DFT results

compound	space group	case	method	remark	result
TaW3Se4Te4	P3m1, no. 156	neutral selenium monovacancy (site 3 of 4), calculated in a cell of 36 atoms	optB88-vdW	-	density of states within about 0.4 eV of the Fermi level 0.357 states/eV per atom
MoPt2-type WPt2	-	neutral platinum on the tungsten site, calculated in a cell of 27 atoms	PBEsol	-	density of states within about 0.4 eV of the Fermi level 0.602 states/eV per atom
NbWS2Se2	P-6m2	-	optB88-vdW	doubtful	density of states within about 0.4 eV of the Fermi level 0.402 states/eV per atom
W3MoSi8	P2/m, no. 10	neutral tungsten monovacancy (site 1 of 2), calculated in a cell of 24 atoms	rev-vdW-DF2	-	density of states within about 0.4 eV of the Fermi level 0.144 states/eV per atom
Mg2Ni3Ga	R-3m, no. 166	neutral magnesium monovacancy, calculated in a cell of 24 atoms	PBEsol	-	density of states within about 0.4 eV of the Fermi level 0.605 states/eV per atom
Hf6CN3	Pm	Zr substituting for Hf (site 1 of 6), 8.33% Zr	r2SCAN	-	density of states within about 0.4 eV of the Fermi level 0.387 states/eV per atom
Hf2Mo2CN	Cmmm, no. 65	sulfur-on-nitrogen substitution, substitution level 1/4	LDA	-	density of states within about 0.4 eV of the Fermi level 0.622 states/eV per atom
NbMoAl10	R-3, no. 148	-	r2SCAN	-	density of states within about 0.4 eV of the Fermi level 0.211 states/eV per atom
NbSiC2	P3m1, no. 156	-	r2SCAN+rVV10	-	density of states within about 0.4 eV of the Fermi level 0.202 states/eV per atom
HfMoN2	P-6m2, no. 187	-	PBE	-	density of states within about 0.4 eV of the Fermi level 0.444 states/eV per atom
Hf4Al2CN	P-3m1	neutral N vacancy, 32-atom cell	PBEsol	-	density of states within about 0.4 eV of the Fermi level 0.440 states/eV per atom
CrB-type NiB	-	neutral hydrogen interstitial, calculated in a cell of 24 atoms	PBE	-	density of states within about 0.4 eV of the Fermi level 0.338 states/eV per atom
Si4Ge3C	P-42m, no. 111	neutral germanium on the silicon site, 32-atom simulation cell, -3% equibiaxial strain parallel to (001)	r2SCAN	-	density of states within about 0.4 eV of the Fermi level 0.071 states/eV per atom
SnPbGe2Si2	Cm, no. 8	-	PBEsol	-	density of states within about 0.4 eV of the Fermi level 0.087 states/eV per atom; energy of mixing from SnGeSi and PbGeSi in the Cm structure 5.807 meV/atom
Ir	-	substitutional palladium dopant, substitution level 1/27	PBE	-	density of states within about 0.4 eV of the Fermi level 0.985 states/eV per atom
Si5C4Ge	Cm, no. 8	neutral carbon monovacancy (site 2 of 2), calculated in a cell of 30 atoms	r2SCAN+SOC	-	density of states within about 0.4 eV of the Fermi level 0.099 states/eV per atom
TiPtSe4	P-3m1, no. 164	arsenic-on-selenium substitution (next to 3 Ti), As doping level: 25%	PBE+D3(BJ)	-	density of states within about 0.4 eV of the Fermi level 0.372 states/eV per atom
CoNi3Si8	P4/mmm, no. 123	manganese-on-nickel substitution (site 2 of 2), substitution level 1/12	r2SCAN+rVV10	-	density of states within about 0.4 eV of the Fermi level 0.161 states/eV per atom
MgY2Ge2	P4/mbm, no. 127	-	PBE	-	density of states within about 0.4 eV of the Fermi level 0.308 states/eV per atom
YPtCu4	F-43m	Ag substituting for Cu, 1 in 16	PBEsol	-	density of states within about 0.4 eV of the Fermi level 0.484 states/eV per atom
TaMoN2	P6_3/mmc, no. 194	-	r2SCAN	-	density of states within about 0.4 eV of the Fermi level 0.263 states/eV per atom
AuBeSb	Cmc21	-	PBEsol	-	density of states within about 0.4 eV of the Fermi level 0.162 states/eV per atom
CaHfNi2C2	P-4m2, no. 115	neutral calcium monovacancy, calculated in a cell of 24 atoms	PBE	-	density of states within about 0.4 eV of the Fermi level 0.516 states/eV per atom
Pd4Al3Ge	R3, no. 146	antimony-on-germanium substitution, substitution level 1/4	PBE	doubtful	density of states within about 0.4 eV of the Fermi level 0.264 states/eV per atom
Ge3Si2C	Cm, no. 8	-	GFN1-xTB (tight binding)	-	density of states within about 0.4 eV of the Fermi level 0.086 states/eV per atom
Zr6CN5	P-3m1, no. 164	sulfur-on-nitrogen substitution (site 2 of 3), S doping level: 20%	r2SCAN	-	density of states within about 0.4 eV of the Fermi level 0.337 states/eV per atom
Ta3Mo3Al2C4	P3m1, no. 156	silicon-on-aluminum substitution (site 1 of 2), Si doping level: 16.7%	PBE	-	density of states within about 0.4 eV of the Fermi level 0.473 states/eV per atom
MoRuAl4	Cmmm, no. 65	indium-on-aluminum substitution (next to 9 Al, 2 Mo and 3 Ru), substitution level 1/24	RPBE	-	density of states within about 0.4 eV of the Fermi level 0.823 states/eV per atom
ZrMo2N3	Cmc21	-	WC	-	density of states within about 0.4 eV of the Fermi level 0.316 states/eV per atom
TaMoSe4	P-6m2, no. 187	neutral molybdenum monovacancy, calculated in a cell of 24 atoms	optB88-vdW	-	density of states within about 0.4 eV of the Fermi level 0.706 states/eV per atom
VNbO4	Imm2, no. 44	neutral oxygen self-interstitial, calculated in a cell of 24 atoms	r2SCAN	-	density of states within about 0.4 eV of the Fermi level 0.195 states/eV per atom; spin polarisation near the Fermi level 97.86 %; net spin moment of the cell 6 μB; largest spin moment on one atom 1.145 μB
HfZrSe2Te2	Pm	neutral Zr vacancy, 24-atom cell	PBE+D3(BJ)	-	density of states within about 0.4 eV of the Fermi level 0.377 states/eV per atom